First-principles data

## 5-layer stack of H-MoTe2 in AbA CaC AbA CaC AbA stacking, bottom-up stacking notation, uppercase anions
DFT (LDA) results
remark: not checked against measurements
average electrostatic potential at the atoms of layer 2 relative to those of layer 1 (layers numbered from the bottom): 75.5 mV
average electrostatic potential at the atoms of layer 3 relative to those of layer 2 (layers numbered from the bottom): -59.0 mV
average electrostatic potential at the atoms of layer 4 relative to those of layer 3 (layers numbered from the bottom): 59.0 mV
average electrostatic potential at the atoms of layer 5 relative to those of layer 4 (layers numbered from the bottom): -75.5 mV

## amorphous indium gallium zinc oxide with an atomic ratio of In:Ga:Zn = 1:1:2, In atom (bonded to 6 O; 3.52 Å from the defect) at an O vacancy holding one H (charge -1; as H on metal; the missing O was bonded to 2 Ga and 1 Zn; nearest metals Ga at 1.6 Å, Zn at 2.0 Å, In at 3.0 Å, Zn at 3.2 Å and Zn at 3.4 Å)
DFT (r2SCAN) results
remark: such values missed their lab check, which had only other elements; a learned potential made the glass; it may ionize in a larger cell; metals trap two of the electrons, and in HSE06 such forms are almost never as stable as charge +1; includes a lasting rearrangement of the glass
indium-115 quadrupolar coupling C_Q: 192 MHz
η_Q: 0.15

## interstitial hydrogen near the interface between amorphous Al2O3 and the underlying amorphous SiO2, on the a-SiO2 side, 5.1 Å from interface 1, bonds: 1 O at charge +1, 1 Si at charge -1
hybrid DFT (HSE06) results
remark: one site in one model; a metastable level; its depth differs with its charge; this method missed its lab check
+1/0 trap level above the valence band edge of amorphous Al2O3: 5.04 eV
(+1/0) charge transition level below the CBM of amorphous Al2O3: 0.40 eV
+1/0 trap level above the valence band edge of amorphous SiO2: 5.55 eV
(+1/0) charge transition level below the CBM of amorphous SiO2: 1.92 eV
0/-1 trap level above the valence band edge of amorphous Al2O3: 2.43 eV
(0/-1) charge transition level below the CBM of amorphous Al2O3: 3.01 eV

## N at the S site of a free-standing 2H-phase Janus MoSSe monolayer
hybrid DFT (HSE06) results
remark: not checked against measurements
formation energy in the neutral charge state with gas-phase N2 and α-S as references: 2.33 eV

## pair of neutral Mg and La atoms in vacuum, ΔE = E_pair − ΣE_atom, lowest electronic state identified
scalar-relativistic Hartree-Fock results
remark: not checked against measurements
V(r = 0.6 Å): 740.3 eV
V(r = 0.7 Å): 450.6 eV
V(r = 0.8 Å): 280.0 eV
V(r = 0.9 Å): 182.6 eV
V(r = 1 Å): 125.8 eV
V(r = 1.1 Å): 90.40 eV

## aqueous conversion of [Fe(CH3S)(H2O)5]²⁺ (octahedral, sextet, ligand bound by 1 thiol S) to [Fe(CH3S)(H2O)6]²⁺ (pentagonal bipyramidal, sextet, ligand bound by 1 thiol S), balanced by liquid water; ligand, in any protonation state: methanethiolate
PBE0-D3(BJ)/SMD//B3LYP-D4 with no outer waters results
remark: not checked against measurements; a ligand is largely a radical, so the oxidation state is only formal
standard ΔG at 25 °C: 44.3 kJ/mol

## bare Ru(0001) surface, reaction MoCl5 → MoCl4* + Cl* at a full inhibitor layer of butanethiol (bound by BuSH → C4H9S* + ½ H2; 5.7 per nm²), 1.57 nm² surface unit cell
r²SCAN+rVV10 results
remark: the inhibitors move aside, over an unknown barrier
Bader net atomic charge of the reacting Ru at the saddle point: 0.16 e
Bader net atomic charge of the reacting Mo at the saddle point: 1.49 e
Bader net atomic charge of the reacting Cl at the saddle point: -0.48 e

## distorted, bare (100) slab of cubic TaN, surface Ta atom (bonded to 5 N, and to O of the adsorbate; 0.6 Å below the adsorbate-free surface's top heavy atom) beside reacted CO (turned into CNO (with N from the slab, on Ta)), areal coverage of 0.65 per square nanometer
r²SCAN ΔSCF on r²SCAN+rVV10 geometries results
remark: its lab check passed, but had no case like this; the thin slab distorts; the surface is metastable, as it has a lower form; includes a rearrangement of the slab; the slab is probably too thin, so it may be 0.4 eV off; other products may be lower
Ta 4f7/2 BE shift from the substrate signal: -0.04 eV
initial-state Ta 4f7/2 chemical shift referenced to the substrate signal: -0.15 eV
Ta 4f7/2 final-state shift vs. the substrate line: 0.11 eV

## bare Mo(110), HfCl4 adsorbed on a full inhibitor layer of bis(dimethylamino)dimethylsilane (bound by SiMe2(NMe2)2 → SiC6H17N2* + ½ H2; 2.0 per nm²), 1.54 nm² cell, gas at 10 Pa
transition-state theory on rev-vdW-DF2//r²SCAN+rVV10 results
remark: not checked against measurements; it binds more strongly between the inhibitors; rates may be too high at low temperature; with estimated vibrations
base-10 logarithm of the equilibrium fractional coverage of the intact adsorbate at 250 °C, without reactions: -9.2

## amorphous indium gallium zinc oxide with an atomic ratio of In:Ga:Zn = 1:3:6, O vacancy holding one H (charge 0; as H on metal; the missing O was bonded to 1 In and 2 Zn; nearest metals Zn at 1.8 Å, In at 2.2 Å, Zn at 2.5 Å, Zn at 2.8 Å and Zn at 3.0 Å)
DFT (r2SCAN) results
remark: not checked against measurements; a learned potential made the glass; it may ionize in a larger cell; this form is never the stable one in HSE06
In, Ga and H hyperfine-induced ESR width (SD of the full spectrum about its centre): 21.2 mT
overall ESR hyperfine broadening from In, Ga and H nuclei (standard deviation σ, single dominant nucleus excluded): 16.3 mT
spin-density participation ratio normalised to a cell of about 150 atoms: 0.073

## F_O defect in a-In-Ga-Zn-O with a cation ratio of In:Ga:Zn = 1:4:1, relative to half a molecule each of F2 and O2, electron chemical potential at the CBM, O site originally bonded to Ga at 1.83, 1.92 and 2.15 Å
DFT (r2SCAN) results
remark: a learned potential made the glass; not checked against measurements; one site in one model
E^f (q = +1): -0.49 eV

## pair of neutral Ne and Sn atoms in vacuum, ΔE = E_pair − ΣE_atom, lowest electronic state identified
scalar-relativistic Hartree-Fock results
remark: not checked against measurements
V(r = 0.5 Å): 992.8 eV
V(r = 0.6 Å): 562.7 eV
V(r = 0.7 Å): 340.2 eV
V(r = 0.8 Å): 217.8 eV
V(r = 0.9 Å): 143.3 eV
V(r = 1 Å): 90.70 eV

## hydroxylated anatase TiO2(001), with 4.7 terminal OH per nm², C atom (bonded to H, O and 2 C) of intact adsorbed iPrOH, coverage 0.78 per nm²
r²SCAN ΔSCF on r²SCAN+rVV10 geometries results
remark: the real surface's full reconstruction is left out
BE(C 1s) relative to E_vac of the surface prior to adsorption (single-line experimental calibration): 292.11 eV

## monoclinic HfO2 (P21/c), P on Hf's site, charge 0, spin 1/2, about C1 symmetry, nucleus: O with 3 Hf at 2.08 to 2.14 Å, 2.8 Å from the atom with the most spin
r²SCAN on HSE06 geometries results
remark: this charge is never the stable one
¹⁷O quadrupole coupling constant: 0.69 MHz
spin-up minus spin-down electron count in the atom's Voronoi cell: 0.048 electrons

## gas-phase reaction In(iBu)3 → InH(iBu)2 + Me2C=CH2
ωB97M(2)//PBE0-D3(BJ) results
remark: not checked against measurements
one-step enthalpic barrier at 298 K: 125.2 kJ/mol

## β-Si3N4(0001) slab terminated by 6.0 NH2 and 6.0 NH per square nanometer of surface, Cl atom (bonded to Si; one of 2 alike) of intact adsorbed SiCl4, areal coverage of 0.67 per square nanometer
r²SCAN ΔSCF on r²SCAN+rVV10 geometries results
remark: its lab check passed, but had no case like this
BE(Cl 2p3/2) relative to E_vac of the surface prior to adsorption (single-line experimental calibration): 203.61 eV

## CH3 on the Si(100)-(2×1):H surface, one H on every dimer atom, molecularly adsorbed at 0.85 per nm²
HSE06-D3//r²SCAN+rVV10 results
remark: not checked against measurements; at best metastable, as a reacted form is lower in r2SCAN+rVV10; a bond of the surface opens
adsorption energy E_ads (negative = exothermic): -1.16 eV

## H at an interstitial site in amorphous In-Ga-Zn oxide (In:Ga:Zn = 5:1:6 at. ratio), averaged across sites
HSE06 (relaxed in HSE06) + transition-state theory with r²SCAN prefactors results
remark: a learned potential made the glass; not checked against measurements; only 8 of 28 sites gave a value; in r2SCAN it would probably ionise first at some sites; a larger cell would probably lower r2SCAN's barrier at most sites
log10 of the hop rate (s⁻¹) for the lowest-barrier jump of metal-bound H to form a hydroxyl, charge state -1, 100 °C: -2.4
log10 of the hop rate (s⁻¹) for the lowest-barrier jump of metal-bound H to form a hydroxyl, charge state -1, 250 °C: 2.1
log10 of the hop rate (s⁻¹) for the lowest-barrier jump of metal-bound H to form a hydroxyl, charge state -1, 400 °C: 4.6

## gaseous SnCl2(NCMe), name: (acetonitrile)dichlorotin
ωB97M-V//ωB97X-D3(BJ) results
Sn 5p character of the added electron's orbital in the dissociated anion: 88 %
Cl 3p character of the added electron's orbital in the dissociated anion: 10 %
root-mean-square (RMS) radius of the attached electron's orbital in the fragmented anion: 2.1 Å

## layered hexagonal (held flat) Ga0.75Sc0.25N with La on 4.17% of the cation sites, stress-free, one quasi-random Ga34Sc12La2N48 cell
HSE06 on r²SCAN+rVV10 geometries results
remark: not checked against measurements
energy relative to the wurtzite phase: 273.0 meV per formula unit

## the gas-phase dissociation CH2=CF → C2HF + H, parent molecule: 1-fluorovinyl radical
ωB97M-V//ωB97X-D3(BJ) results
remark: not checked against measurements
bond dissociation energy at 0 K: 2.16 eV

## gas-phase reaction GaH2Cl → GaHCl + H
r²SCAN-D4//PBE0-D3(BJ) results
remark: not checked against measurements
bond dissociation enthalpy at 298 K: 316.5 kJ/mol

## CH3N(CH)CH2CH2N(CH3)CH3/CoAl(110) with mixed Al/Co termination
rev-vdW-DF2 results
remark: this method missed its lab check; some starts fell apart, so it may be short-lived
formation energy referenced to gas-phase CH4, NH3 and H2: 4.97 eV

## amorphous SiO2 with 4.1 OH/nm², reaction O-H* + MoCl5 → O-MoCl4* + HCl at a full inhibitor layer of tris(dimethylamino)(methyl)silane (bound by SiMe(NMe2)3 + H* → SiC5H15N2* + C2H7N; 1.4 per nm²), less one molecule per cell,, 1.45 nm² surface unit cell
r²SCAN+rVV10 results
remark: one patch of a glass that a learned potential made; the slab has a lower form
Bader net atomic charge of the reacting Mo at the saddle point: 2.15 e
Bader net atomic charge of the reacting Cl at the saddle point: -0.43 e